loss of one O atom from adsorbed CF3CO to the Ir(111) surface, leaving CCF3* and O*
functional: RPBE//rev-vdW-DF2
remark: not checked against measurements
surface reaction energy ΔE, each adsorbate in its own cell: -0.24 eV

pristine Ru(0001), Hf atom (bonded to 10 C and 2 Cl, and to Ru of the surface) of intact adsorbed HfCp2Cl2, at a coverage of 0.99/nm²
functional: r²SCAN ΔSCF on r²SCAN+rVV10 geometries
remark: its lab check passed, but had no case like this; its calibration, in a metal, may not carry over; at best metastable, as a reacted form is lower; less sure for a transition metal in a compound
Hf 4f7/2 XPS peak position on a Fermi-referenced binding-energy scale calibrated with one measured line: 16.23 eV

(0001)-oriented α-Al2O3 with its surface hydroxylated to 15.3 bridging OH per nm², C atom (in C2H6AlO3; bonded to 3 H and O) of the adsorbed product of the step O-AlMe2* + O3 → O-AlMe(OOOMe)* (earlier: AlMe3 monomer binds at O-H and loses Me as CH4), at a coverage of 0.73/nm²
functional: r²SCAN ΔSCF on r²SCAN+rVV10 geometries
remark: its lab check passed, but had no case like this; the product may have lower forms
C 1s XPS binding energy referred to the vacuum level of the surface before adsorption and calibrated to a single measured peak: 290.73 eV

4H-SiC(0001), with one H on each top Si atom, after adsorbing 2.0 H per nm², reaction 1/2 H2(g) → H(surface), A = 0.98 nm² per surface cell
functional: HSE06//r²SCAN+rVV10
remark: r2SCAN+rVV10 missed its lab check on metals; a rebuilt layer, which a real surface needn't reach; on the hexagonally stacked one of this polytype's two terraces
mean energy of reaction for building up this coverage from zero: 0.71 eV

Co (space group P63/mmc), cleavage through a sheet of Sb on Co sites in the (0001) plane, 4.78 Sb per nm² or 1 per 4 primitive cells of the plane, neutral cell, cut between atomic planes 1.98 Å apart
functional: r²SCAN on rescaled PBEsol geometries
remark: not checked against measurements
relaxed cleavage energy (sum over both faces): 2.43 J m-2

Nb (space group Im-3m, no. 229), migration of a substitutional Zn impurity atom into a neighboring V_Nb, jump vector (0.5, 0.5, 0.5) in fractional coordinates, jump length 2.86 Å
functional: r²SCAN + a wind-force scattering model
remark: this method missed its lab check; its sign is often wrong in transition metals
wind effective valence times resistivity, K, with the current parallel to the atomic jump (negative sign for a wind force along the electron flow): 49 μΩ·cm

Pt2Al3 (space group P-3m1, no. 164)
functional: PBEsol + Boltzmann transport
remark: the same calculation in r2SCAN missed its lab check
ρ_a(295 K), phonon-limited: 5.16 μΩ·cm
ρ_ph along the c axis at 295 K: 9.13 μΩ·cm
direction-averaged phonon-limited resistivity at 295 K: 6.04 μΩ·cm

lone Al adatom at a B-type step edge on the Al(111) surface
functional: transition-state theory on RPBE with r²SCAN+rVV10's prefactor
remark: the same calculation in r2SCAN+rVV10 missed its lab check on barriers
per-path rate constant for hopping along the foot of the step at 25 °C: 1.2e+06 s⁻¹
per-path rate constant for hopping along the foot of the step at 100 °C: 2.5e+07 s⁻¹
per-path rate constant for hopping along the foot of the step at 250 °C: 7.8e+08 s⁻¹
per-path rate constant for hopping along the foot of the step at 400 °C: 5.2e+09 s⁻¹

gaseous CuCl(OH2), name: aquachlorocopper
functional: ωB97M-V//ωB97X-D3(BJ)
remark: not checked against measurements; unsure, as CCSD(T) disagrees; the double hybrid and the other functionals disagree
ionization energy without geometry relaxation: 9.13 eV

a-HfO2 surface, OH coverage 6.7 nm⁻², reaction O-Hf(NMe2)3* + H2O → O-Hf(NMe2)2(OH)* + HNMe2 (co-reactant's ligand exchange; following O-H* + Hf(NMe2)4 → O-Hf(NMe2)3* + HNMe2; the grafted Hf is bonded to one O and one OH of the surface), lateral cell area of 1.19 nm²
functional: r²SCAN+rVV10
remark: not checked against measurements; one patch of a glass that a learned potential made
adsorption energy before reaction (negative if bound): -0.87 eV
E_rxn (separated products vs. separated reactants): -0.87 eV
E(adsorbed products) − E(separated reactants), before desorption: -1.44 eV
product desorption energy: 0.57 eV

the reaction NbBr5(g) + 13/2 SiH2I2(g) → NbSi2(s) + 5/4 SiBr4(g) + 13/4 SiI4(g) + 13/2 H2(g)
functional: r²SCAN+rVV10//rev-vdW-DF2
remark: this method missed its lab check, putting depositions too far uphill
ΔE_elec of reaction: -1.89 eV
Gibbs reaction energy at 200 °C, all gases at 1 bar each: -3.14 eV
Gibbs reaction energy at 300 °C, all gases at 1 bar each: -3.35 eV
Gibbs reaction energy at 400 °C, all gases at 1 bar each: -3.58 eV

freestanding Hf0.5Zr0.5O2 membrane with (-111) faces and 5 cation layers, derived from the monoclinic P21/c polymorph, Hf and Zr on alternate atomic planes, top and bottom surfaces each with 4 O exchanged for 4 NH per 44 Å² cell
functional: r²SCAN+rVV10
remark: not checked against measurements
surface energy per unit area (mean of both faces, relative to the crystal and free NH3 and H2O at 0 K): 3.07 J m-2
energy above the monoclinic bulk (space group P21/c), with NH3 and H2O referenced to the free molecules at 0 K: 843.6 meV per cation
E(products) − E(reactants) per O replaced by NH when the bare slab reacts with NH3 and liberates H2O: 1.129 eV

pseudomorphic Ni/MgO(100) with a clean substrate surface
functional: DFT-PBEsol
remark: the same calculation in r2SCAN+rVV10 missed its lab check on wetting
energy per atom to add ML 1, referenced to strain-free bulk metal (negative if wetting): 2.29 eV
energy cost per atom of growing monolayer 2 from strain-free bulk metal: -0.25 eV
energy cost per atom of growing monolayer 3 from strain-free bulk metal: 0.11 eV
first-monolayer wetting energy per unit area relative to the bulk metal (negative = wetting): 4.16 J m-2
cohesive energy per atom of the first monolayer on the substrate, including film–substrate bonding, vs. free atoms (positive = bound): 3.17 eV

amorphous InGaZnO4, O atom (bonded to 2 In and 1 Ga; 3.69 Å from the defect) at an O vacancy holding one H (charge +1; as H on metal; the missing O was bonded to 3 In and 1 Ga; nearest metals In at 1.9 Å, In at 2.1 Å, Ga at 2.4 Å, In at 2.4 Å and Ga at 3.3 Å)
functional: DFT-r2SCAN
remark: such values missed their lab check; a learned potential made the glass; includes a lasting rearrangement of the glass
¹⁷O NMR quadrupolar coupling parameter C_Q: 4.43 MHz
η_Q: 0.07

XeF2 precursor or reactant on an unpassivated monoclinic ZrO2(-111) surface, molecularly adsorbed at 0.75 per nm²
functional: r²SCAN+rVV10
remark: at best metastable, as a reacted form is lower in r2SCAN+rVV10
shortest bond from adsorbate F to surface Zr: 2.29 Å
largest change in xenon-fluorine bond length on adsorption: 0.099 Å

non-crystalline In–Ga–Zn oxide with [In]:[Ga]:[Zn] = 1:3:2, 96 O atoms, defect-free quenched configuration #7
functional: r²SCAN with semicore states
remark: such values missed their lab check; a learned potential made the glass
average absolute nuclear quadrupole coupling constant C_Q of ¹⁷O across all sites: 4.28 MHz
average absolute nuclear quadrupole coupling constant (C_Q) of ¹⁷O for the 70 sites with 3-fold metal coordination: 4.95 MHz
average absolute nuclear quadrupole coupling constant (C_Q) of ¹⁷O for the 25 sites with 4-fold metal coordination: 2.34 MHz